Compound & Case & Functional & Remark & Result \\
\hline
gaseous BMe(OEt) & name: ethoxo(methyl)boron & binary-encounter-Bethe (BEB) theory on G0W0 levels//ωB97X-D3(BJ) & not checked against measurements & electron-impact ionization rate coefficient (Maxwellian electrons, kT = 2 eV) 4.3e-16 m³/s; electron-impact ionization rate coefficient (Maxwellian electrons, kT = 3 eV) 2.8e-15 m³/s; electron-impact ionization rate coefficient (Maxwellian electrons, kT = 5 eV) 1.6e-14 m³/s; electron-impact ionization rate coefficient (Maxwellian electrons, kT = 10 eV) 8.5e-14 m³/s \\
gaseous Rh(iPr-amd) & name: (N,N'-diisopropylacetamidinato)rhodium & binary-encounter-Bethe (BEB) theory on G0W0 levels//ωB97X-D3(BJ) & not checked against measurements; a ground state's spin is unsure; spin-contaminated & electron-impact ionization rate coefficient (Maxwellian electrons, kT = 2 eV) 3.2e-15 m³/s; electron-impact ionization rate coefficient (Maxwellian electrons, kT = 3 eV) 1.6e-14 m³/s; electron-impact ionization rate coefficient (Maxwellian electrons, kT = 5 eV) 7.2e-14 m³/s; electron-impact ionization rate coefficient (Maxwellian electrons, kT = 10 eV) 3e-13 m³/s \\
gaseous SiEt(OMe)2 & name: ethyldimethoxosilicon & binary-encounter-Bethe (BEB) theory on G0W0 levels//ωB97X-D3(BJ) & not checked against measurements & electron-impact ionization rate coefficient (Maxwellian electrons, kT = 2 eV) 5.5e-16 m³/s; electron-impact ionization rate coefficient (Maxwellian electrons, kT = 3 eV) 3.9e-15 m³/s; electron-impact ionization rate coefficient (Maxwellian electrons, kT = 5 eV) 2.4e-14 m³/s; electron-impact ionization rate coefficient (Maxwellian electrons, kT = 10 eV) 1.3e-13 m³/s \\
gaseous Hf(EtCp)(NMe2)2 & name: bis(dimethylamido)(ethylcyclopentadienyl)hafnium & binary-encounter-Bethe (BEB) theory on G0W0 levels//ωB97X-D3(BJ) & not checked against measurements & electron-impact ionization rate coefficient (Maxwellian electrons, kT = 2 eV) 3.5e-15 m³/s; electron-impact ionization rate coefficient (Maxwellian electrons, kT = 3 eV) 1.6e-14 m³/s; electron-impact ionization rate coefficient (Maxwellian electrons, kT = 5 eV) 7.7e-14 m³/s; electron-impact ionization rate coefficient (Maxwellian electrons, kT = 10 eV) 3.3e-13 m³/s \\
gaseous SiH3(OEt) & name: ethoxysilane & binary-encounter-Bethe (BEB) theory on G0W0 levels//ωB97X-D3(BJ) & not checked against measurements & electron-impact ionization rate coefficient (Maxwellian electrons, kT = 2 eV) 1.6e-16 m³/s; electron-impact ionization rate coefficient (Maxwellian electrons, kT = 3 eV) 1.7e-15 m³/s; electron-impact ionization rate coefficient (Maxwellian electrons, kT = 5 eV) 1.3e-14 m³/s; electron-impact ionization rate coefficient (Maxwellian electrons, kT = 10 eV) 7.5e-14 m³/s \\
gaseous BiS & name: bismuth monosulfide & binary-encounter-Bethe (BEB) theory on G0W0 levels//ωB97X-D3(BJ) & not checked against measurements & electron-impact ionization rate coefficient (Maxwellian electrons, kT = 2 eV) 1e-15 m³/s; electron-impact ionization rate coefficient (Maxwellian electrons, kT = 3 eV) 5.7e-15 m³/s; electron-impact ionization rate coefficient (Maxwellian electrons, kT = 5 eV) 2.6e-14 m³/s; electron-impact ionization rate coefficient (Maxwellian electrons, kT = 10 eV) 1e-13 m³/s \\
gaseous ReO2(OMe) & name: methoxodioxorhenium & binary-encounter-Bethe (BEB) theory on G0W0 levels//ωB97X-D3(BJ) & not checked against measurements & electron-impact ionization rate coefficient (Maxwellian electrons, kT = 2 eV) 2.8e-16 m³/s; electron-impact ionization rate coefficient (Maxwellian electrons, kT = 3 eV) 2.2e-15 m³/s; electron-impact ionization rate coefficient (Maxwellian electrons, kT = 5 eV) 1.5e-14 m³/s; electron-impact ionization rate coefficient (Maxwellian electrons, kT = 10 eV) 7.9e-14 m³/s \\
gaseous CFClBr & name: bromochlorofluoromethyl radical & binary-encounter-Bethe (BEB) theory on G0W0 levels//ωB97X-D3(BJ) & not checked against measurements & electron-impact ionization rate coefficient (Maxwellian electrons, kT = 2 eV) 2.1e-16 m³/s; electron-impact ionization rate coefficient (Maxwellian electrons, kT = 3 eV) 1.8e-15 m³/s; electron-impact ionization rate coefficient (Maxwellian electrons, kT = 5 eV) 1.2e-14 m³/s; electron-impact ionization rate coefficient (Maxwellian electrons, kT = 10 eV) 6.7e-14 m³/s \\
gaseous LaEtCl2 & name: dichloro(ethyl)lanthanum & binary-encounter-Bethe (BEB) theory on G0W0 levels//ωB97X-D3(BJ) & not checked against measurements & electron-impact ionization rate coefficient (Maxwellian electrons, kT = 2 eV) 7e-16 m³/s; electron-impact ionization rate coefficient (Maxwellian electrons, kT = 3 eV) 5.3e-15 m³/s; electron-impact ionization rate coefficient (Maxwellian electrons, kT = 5 eV) 3.1e-14 m³/s; electron-impact ionization rate coefficient (Maxwellian electrons, kT = 10 eV) 1.5e-13 m³/s \\
gaseous PH2(NEt2) & name: (diethylamino)phosphine & binary-encounter-Bethe (BEB) theory on G0W0 levels//ωB97X-D3(BJ) & not checked against measurements & electron-impact ionization rate coefficient (Maxwellian electrons, kT = 2 eV) 5.5e-16 m³/s; electron-impact ionization rate coefficient (Maxwellian electrons, kT = 3 eV) 4.2e-15 m³/s; electron-impact ionization rate coefficient (Maxwellian electrons, kT = 5 eV) 2.6e-14 m³/s; electron-impact ionization rate coefficient (Maxwellian electrons, kT = 10 eV) 1.3e-13 m³/s \\
gaseous HfHCl3 & name: trichlorohydridohafnium & binary-encounter-Bethe (BEB) theory on G0W0 levels//ωB97X-D3(BJ) & not checked against measurements & electron-impact ionization rate coefficient (Maxwellian electrons, kT = 2 eV) 2.2e-16 m³/s; electron-impact ionization rate coefficient (Maxwellian electrons, kT = 3 eV) 2.4e-15 m³/s; electron-impact ionization rate coefficient (Maxwellian electrons, kT = 5 eV) 1.8e-14 m³/s; electron-impact ionization rate coefficient (Maxwellian electrons, kT = 10 eV) 1e-13 m³/s \\
gaseous CHCl2Br & name: bromodichloromethane & binary-encounter-Bethe (BEB) theory on G0W0 levels//ωB97X-D3(BJ) & not checked against measurements & electron-impact ionization rate coefficient (Maxwellian electrons, kT = 2 eV) 2.7e-16 m³/s; electron-impact ionization rate coefficient (Maxwellian electrons, kT = 3 eV) 2.6e-15 m³/s; electron-impact ionization rate coefficient (Maxwellian electrons, kT = 5 eV) 1.8e-14 m³/s; electron-impact ionization rate coefficient (Maxwellian electrons, kT = 10 eV) 9.4e-14 m³/s \\
gaseous AlMe2(SH) & name: dimethyl(sulfanyl)aluminium & binary-encounter-Bethe (BEB) theory on G0W0 levels//ωB97X-D3(BJ) & not checked against measurements & electron-impact ionization rate coefficient (Maxwellian electrons, kT = 2 eV) 4.1e-16 m³/s; electron-impact ionization rate coefficient (Maxwellian electrons, kT = 3 eV) 3.4e-15 m³/s; electron-impact ionization rate coefficient (Maxwellian electrons, kT = 5 eV) 2.2e-14 m³/s; electron-impact ionization rate coefficient (Maxwellian electrons, kT = 10 eV) 1.1e-13 m³/s \\
gaseous AlMe2(iPr-amd) & name: (N,N'-diisopropylacetamidinato)dimethylaluminium & binary-encounter-Bethe (BEB) theory on Hartree-Fock orbitals with an ωB97M-V threshold & not checked against measurements & electron-impact ionization rate coefficient (Maxwellian electrons, kT = 2 eV) 8.1e-16 m³/s; electron-impact ionization rate coefficient (Maxwellian electrons, kT = 3 eV) 6e-15 m³/s; electron-impact ionization rate coefficient (Maxwellian electrons, kT = 5 eV) 3.9e-14 m³/s; electron-impact ionization rate coefficient (Maxwellian electrons, kT = 10 eV) 2.1e-13 m³/s \\
gaseous SiS2 & name: silicon disulfide & binary-encounter-Bethe (BEB) theory on G0W0 levels//ωB97X-D3(BJ) & not checked against measurements & electron-impact ionization rate coefficient (Maxwellian electrons, kT = 2 eV) 3.6e-16 m³/s; electron-impact ionization rate coefficient (Maxwellian electrons, kT = 3 eV) 3e-15 m³/s; electron-impact ionization rate coefficient (Maxwellian electrons, kT = 5 eV) 1.9e-14 m³/s; electron-impact ionization rate coefficient (Maxwellian electrons, kT = 10 eV) 8.9e-14 m³/s \\
gaseous Si(OMe)3(OPh) & name: trimethoxy(phenoxy)silane & binary-encounter-Bethe (BEB) theory on G0W0 levels//ωB97X-D3(BJ) & not checked against measurements & electron-impact ionization rate coefficient (Maxwellian electrons, kT = 2 eV) 8e-16 m³/s; electron-impact ionization rate coefficient (Maxwellian electrons, kT = 3 eV) 6.1e-15 m³/s; electron-impact ionization rate coefficient (Maxwellian electrons, kT = 5 eV) 3.9e-14 m³/s; electron-impact ionization rate coefficient (Maxwellian electrons, kT = 10 eV) 2.1e-13 m³/s \\
gaseous Te(NEt2)(OH) & name: (diethylamido)(hydroxo)tellurium & binary-encounter-Bethe (BEB) theory on G0W0 levels//ωB97X-D3(BJ) & not checked against measurements & electron-impact ionization rate coefficient (Maxwellian electrons, kT = 2 eV) 1e-15 m³/s; electron-impact ionization rate coefficient (Maxwellian electrons, kT = 3 eV) 6.3e-15 m³/s; electron-impact ionization rate coefficient (Maxwellian electrons, kT = 5 eV) 3.5e-14 m³/s; electron-impact ionization rate coefficient (Maxwellian electrons, kT = 10 eV) 1.6e-13 m³/s \\
gaseous TiF4(py) & name: tetrafluoro(pyridine)titanium & binary-encounter-Bethe (BEB) theory on G0W0 levels//ωB97X-D3(BJ) & not checked against measurements & electron-impact ionization rate coefficient (Maxwellian electrons, kT = 2 eV) 2e-16 m³/s; electron-impact ionization rate coefficient (Maxwellian electrons, kT = 3 eV) 2.1e-15 m³/s; electron-impact ionization rate coefficient (Maxwellian electrons, kT = 5 eV) 1.7e-14 m³/s; electron-impact ionization rate coefficient (Maxwellian electrons, kT = 10 eV) 1.1e-13 m³/s \\
gaseous Co(C2Me2)(CO)2(NO) & name: (2-butyne)dicarbonyl(nitrosyl)cobalt & binary-encounter-Bethe (BEB) theory on G0W0 levels//ωB97X-D3(BJ) & not checked against measurements; spin-contaminated & electron-impact ionization rate coefficient (Maxwellian electrons, kT = 2 eV) 7.9e-16 m³/s; electron-impact ionization rate coefficient (Maxwellian electrons, kT = 3 eV) 4.9e-15 m³/s; electron-impact ionization rate coefficient (Maxwellian electrons, kT = 5 eV) 2.8e-14 m³/s; electron-impact ionization rate coefficient (Maxwellian electrons, kT = 10 eV) 1.4e-13 m³/s \\
gaseous FeCl2 & name: iron dichloride & binary-encounter-Bethe (BEB) theory on Hartree-Fock orbitals with an ωB97M-V threshold & not checked against measurements & electron-impact ionization rate coefficient (Maxwellian electrons, kT = 2 eV) 1.4e-16 m³/s; electron-impact ionization rate coefficient (Maxwellian electrons, kT = 3 eV) 1.5e-15 m³/s; electron-impact ionization rate coefficient (Maxwellian electrons, kT = 5 eV) 1.1e-14 m³/s \\
gaseous GeCl2(OMe) & name: dichloro(methoxo)germanium & binary-encounter-Bethe (BEB) theory on G0W0 levels//ωB97X-D3(BJ) & not checked against measurements & electron-impact ionization rate coefficient (Maxwellian electrons, kT = 2 eV) 2.9e-16 m³/s; electron-impact ionization rate coefficient (Maxwellian electrons, kT = 3 eV) 2.6e-15 m³/s; electron-impact ionization rate coefficient (Maxwellian electrons, kT = 5 eV) 1.9e-14 m³/s; electron-impact ionization rate coefficient (Maxwellian electrons, kT = 10 eV) 1e-13 m³/s \\
gaseous MoCl5(py) & name: pentachloro(pyridine)molybdenum & binary-encounter-Bethe (BEB) theory on G0W0 levels//ωB97X-D3(BJ) & not checked against measurements & electron-impact ionization rate coefficient (Maxwellian electrons, kT = 2 eV) 9.2e-16 m³/s; electron-impact ionization rate coefficient (Maxwellian electrons, kT = 3 eV) 7.8e-15 m³/s; electron-impact ionization rate coefficient (Maxwellian electrons, kT = 5 eV) 5.1e-14 m³/s; electron-impact ionization rate coefficient (Maxwellian electrons, kT = 10 eV) 2.6e-13 m³/s \\
gaseous BH2Br & name: bromoborane & binary-encounter-Bethe (BEB) theory on G0W0 levels//ωB97X-D3(BJ) & not checked against measurements & electron-impact ionization rate coefficient (Maxwellian electrons, kT = 2 eV) 1.5e-16 m³/s; electron-impact ionization rate coefficient (Maxwellian electrons, kT = 3 eV) 1.4e-15 m³/s; electron-impact ionization rate coefficient (Maxwellian electrons, kT = 5 eV) 1e-14 m³/s; electron-impact ionization rate coefficient (Maxwellian electrons, kT = 10 eV) 5.2e-14 m³/s \\
gaseous GaF2 & name: gallium difluoride & binary-encounter-Bethe (BEB) theory on G0W0 levels//ωB97X-D3(BJ) & not checked against measurements & electron-impact ionization rate coefficient (Maxwellian electrons, kT = 2 eV) 5.1e-17 m³/s; electron-impact ionization rate coefficient (Maxwellian electrons, kT = 3 eV) 5.2e-16 m³/s; electron-impact ionization rate coefficient (Maxwellian electrons, kT = 5 eV) 4.2e-15 m³/s; electron-impact ionization rate coefficient (Maxwellian electrons, kT = 10 eV) 2.7e-14 m³/s \\
gaseous WI6 & name: tungsten hexaiodide & binary-encounter-Bethe (BEB) theory on G0W0 levels//ωB97X-D3(BJ) & not checked against measurements & electron-impact ionization rate coefficient (Maxwellian electrons, kT = 2 eV) 3.3e-15 m³/s; electron-impact ionization rate coefficient (Maxwellian electrons, kT = 3 eV) 2e-14 m³/s; electron-impact ionization rate coefficient (Maxwellian electrons, kT = 5 eV) 1e-13 m³/s; electron-impact ionization rate coefficient (Maxwellian electrons, kT = 10 eV) 4e-13 m³/s \\
gaseous SeH(SMe) & name: hydrido(methanethiolato)selenium & binary-encounter-Bethe (BEB) theory on G0W0 levels//ωB97X-D3(BJ) & not checked against measurements & electron-impact ionization rate coefficient (Maxwellian electrons, kT = 2 eV) 5.6e-16 m³/s; electron-impact ionization rate coefficient (Maxwellian electrons, kT = 3 eV) 3.9e-15 m³/s; electron-impact ionization rate coefficient (Maxwellian electrons, kT = 5 eV) 2.2e-14 m³/s; electron-impact ionization rate coefficient (Maxwellian electrons, kT = 10 eV) 9.9e-14 m³/s \\
gaseous GeFCl & name: chlorofluorogermylene & binary-encounter-Bethe (BEB) theory on G0W0 levels//ωB97X-D3(BJ) & not checked against measurements & electron-impact ionization rate coefficient (Maxwellian electrons, kT = 2 eV) 1.4e-16 m³/s; electron-impact ionization rate coefficient (Maxwellian electrons, kT = 3 eV) 1.3e-15 m³/s; electron-impact ionization rate coefficient (Maxwellian electrons, kT = 5 eV) 9.5e-15 m³/s; electron-impact ionization rate coefficient (Maxwellian electrons, kT = 10 eV) 5.2e-14 m³/s \\
gaseous GeH3(NHtBu) & name: (tert-butylamino)germane & binary-encounter-Bethe (BEB) theory on G0W0 levels//ωB97X-D3(BJ) & not checked against measurements & electron-impact ionization rate coefficient (Maxwellian electrons, kT = 2 eV) 4.3e-16 m³/s; electron-impact ionization rate coefficient (Maxwellian electrons, kT = 3 eV) 3.6e-15 m³/s; electron-impact ionization rate coefficient (Maxwellian electrons, kT = 5 eV) 2.5e-14 m³/s; electron-impact ionization rate coefficient (Maxwellian electrons, kT = 10 eV) 1.3e-13 m³/s \\
gaseous Zr(NMe2)3(O2CH) & name: tris(dimethylamido)(formato)zirconium & binary-encounter-Bethe (BEB) theory on G0W0 levels//ωB97X-D3(BJ) & not checked against measurements & electron-impact ionization rate coefficient (Maxwellian electrons, kT = 2 eV) 1.3e-15 m³/s; electron-impact ionization rate coefficient (Maxwellian electrons, kT = 3 eV) 8.8e-15 m³/s; electron-impact ionization rate coefficient (Maxwellian electrons, kT = 5 eV) 5.2e-14 m³/s; electron-impact ionization rate coefficient (Maxwellian electrons, kT = 10 eV) 2.5e-13 m³/s \\
gaseous MoCpH(CO)3 & name: tricarbonyl(cyclopentadienyl)hydridomolybdenum & binary-encounter-Bethe (BEB) theory on G0W0 levels//ωB97X-D3(BJ) & not checked against measurements & electron-impact ionization rate coefficient (Maxwellian electrons, kT = 2 eV) 1.1e-15 m³/s; electron-impact ionization rate coefficient (Maxwellian electrons, kT = 3 eV) 7e-15 m³/s; electron-impact ionization rate coefficient (Maxwellian electrons, kT = 5 eV) 3.9e-14 m³/s; electron-impact ionization rate coefficient (Maxwellian electrons, kT = 10 eV) 1.9e-13 m³/s \\
gaseous GeH3(NMe2) & name: (dimethylamino)germane & binary-encounter-Bethe (BEB) theory on G0W0 levels//ωB97X-D3(BJ) & not checked against measurements & electron-impact ionization rate coefficient (Maxwellian electrons, kT = 2 eV) 3.8e-16 m³/s; electron-impact ionization rate coefficient (Maxwellian electrons, kT = 3 eV) 2.9e-15 m³/s; electron-impact ionization rate coefficient (Maxwellian electrons, kT = 5 eV) 1.8e-14 m³/s; electron-impact ionization rate coefficient (Maxwellian electrons, kT = 10 eV) 9.5e-14 m³/s \\
gaseous Zn(NH2) & name: amidozinc & binary-encounter-Bethe (BEB) theory on G0W0 levels//ωB97X-D3(BJ) & not checked against measurements & electron-impact ionization rate coefficient (Maxwellian electrons, kT = 2 eV) 4.1e-16 m³/s; electron-impact ionization rate coefficient (Maxwellian electrons, kT = 3 eV) 2.4e-15 m³/s; electron-impact ionization rate coefficient (Maxwellian electrons, kT = 5 eV) 1.2e-14 m³/s; electron-impact ionization rate coefficient (Maxwellian electrons, kT = 10 eV) 4.9e-14 m³/s \\